With MACE-MPA-0 (machine-learned potential), we obtain for Mo₃Ir₂Cu₃ intermetallic (R32) (remark: without LO-TO splitting) a highest zone-center phonon of 279 cm⁻¹.
With PBEsol, we obtain for Na₂ZnSnSSe₃ (Cm) (remark: without LO-TO splitting) a highest zone-center phonon of 299 cm⁻¹.
Calculations on LuGa₂ intermetallic (P6/mmm) with HSE06 (remark: without LO-TO splitting) yield a highest zone-center phonon of 234 cm⁻¹.
With PET-OMat-S (machine-learned potential), we obtain for Cd4La3CePd8 (R-3m) (remark: without LO-TO splitting) a highest zone-center phonon of 173 cm⁻¹.
Calculations on MoRuCo intermetallic (P2₁/m) with PBEsol (remark: without LO-TO splitting) yield a highest zone-center phonon of 252 cm⁻¹.
Calculations on ScMnNS (P4/mmm) with PET-OMat-S (machine-learned potential) (remark: without LO-TO splitting) yield a highest zone-center phonon of 385 cm⁻¹.
With PET-OMat-S+D3(BJ) (machine-learned potential), we obtain for C₁₄H₈S₆ (P2₁/c) (remark: without LO-TO splitting) a highest zone-center phonon of 3177 cm⁻¹.
Calculations on C₉H₁₁NO₃ (P1) with PET-MAD-S 1.6+D3(BJ) (machine-learned potential) (remark: without LO-TO splitting) yield a highest zone-center phonon of 3407 cm⁻¹.
Calculations on VRuMn₂ intermetallic (P4/mmm) with PET-OMat-S (machine-learned potential) (remark: not the ground state; without LO-TO splitting) yield a highest zone-center phonon of 290 cm⁻¹.
Calculations on BaPbTi₂O₆ (barium lead titanium oxide) (Pmm2) with HSE06 (remark: without LO-TO splitting) yield a highest zone-center phonon of 807 cm⁻¹.
Calculations on NbRuFeIn intermetallic (F4̄3m) with HSE12s (remark: without LO-TO splitting) yield a highest zone-center phonon of 255 cm⁻¹.
With PET-OMat-S (machine-learned potential), we obtain for Co2NiGe3 (P4/mmm) (remark: without LO-TO splitting) a highest zone-center phonon of 198 cm⁻¹.
With HSE06, we obtain for Hf₂AuNiCu₂In₂ (P4̄m2) (remark: without LO-TO splitting) a highest zone-center phonon of 187 cm⁻¹.
Calculations on PuGe₂ (plutonium germanide) (P6/mmm) with MACE-MPA-0 (machine-learned potential) (remark: not the ground state; without LO-TO splitting) yield a highest zone-center phonon of 210 cm⁻¹.
With PET-OMAD-S (machine-learned potential), we obtain for Al₇PAs₂Sb₄ (R3m) (remark: without LO-TO splitting) a highest zone-center phonon of 412 cm⁻¹.
With SevenNet-l3i5 (machine-learned potential), we obtain for Nb2W3Pt (Cmmm) (remark: without LO-TO splitting) a highest zone-center phonon of 191 cm⁻¹.
Calculations on C₇H₅F₂NO (P2₁) (under 2 GPa pressure) with r²SCAN+D3(BJ) (remark: without LO-TO splitting) yield a highest zone-center phonon of 3312 cm⁻¹.
Calculations on Zr₂Nb₂CN₃ (Imm2) with SevenNet-l3i5 (machine-learned potential) (remark: without LO-TO splitting) yield a highest zone-center phonon of 519 cm⁻¹.
With PET-MAD-S 1.6+D3(BJ) (machine-learned potential), we obtain for Hf3Si3N8 (C2) (remark: without LO-TO splitting) a highest zone-center phonon of 949 cm⁻¹.
Calculations on Nb₂Ti₄Co₃ intermetallic (P3̄m1) with SevenNet-l3i5 (machine-learned potential) (remark: without LO-TO splitting) yield a highest zone-center phonon of 250 cm⁻¹.
With SevenNet-l3i5 (machine-learned potential), we obtain for FePtNi intermetallic (Amm2) (remark: doubtful: it relaxed to a cell whose proportions differ from the given one's by over 8%; without LO-TO splitting) a highest zone-center phonon of 262 cm⁻¹.
Calculations on Co₃Al₂ intermetallic (R3̄m) with MACE-MPA-0 (machine-learned potential) (remark: without LO-TO splitting) yield a highest zone-center phonon of 349 cm⁻¹.
With HISS, we obtain for HfWZr₂Si₄ (hafnium tungsten zirconium silicide) (Pmm2) (remark: without LO-TO splitting) a highest zone-center phonon of 413 cm⁻¹.
With PBEsol, we obtain for Ag₄Au₅Pd intermetallic (P2/m) (remark: without LO-TO splitting) a highest zone-center phonon of 174 cm⁻¹.
Calculations on CuNiS2 (P63/mmc) with MACE-MPA-0 (machine-learned potential) (remark: without LO-TO splitting) yield a highest zone-center phonon of 412 cm⁻¹.
Calculations on RbK₂Cu₃Bi₂ intermetallic (R3̄m) with PET-MAD-S 1.6 (machine-learned potential) (remark: without LO-TO splitting) yield a highest zone-center phonon of 230 cm⁻¹.
With rVV10, we obtain for C10H2F4O2S (P-1) (at 1 GPa) (remark: without LO-TO splitting) a highest zone-center phonon of 3208 cm⁻¹.
Calculations on W₂V₂CN₃ (Cmmm) with PET-OMat-S (machine-learned potential) (remark: without LO-TO splitting) yield a highest zone-center phonon of 804 cm⁻¹.
With MACE-MPA-0 (machine-learned potential), we obtain for YTi2Co2 (I4/mmm) (remark: without LO-TO splitting) a highest zone-center phonon of 262 cm⁻¹.
With HSE06+D3(BJ), we obtain for C6H3F3 (C2/c) (at 6 GPa) (remark: without LO-TO splitting) a highest zone-center phonon of 3335 cm⁻¹.
With r2SCAN, we obtain for RhPt₃ intermetallic (Pm3̄m) (remark: without LO-TO splitting) a highest zone-center phonon of 203 cm⁻¹.
Calculations on Ca₅Ga₄Pb intermetallic (P4/mmm) with PET-OMat-S (machine-learned potential) (remark: doubtful: it relaxed to a cell whose proportions differ from the given one's by over 8%; without LO-TO splitting) yield a highest zone-center phonon of 170 cm⁻¹.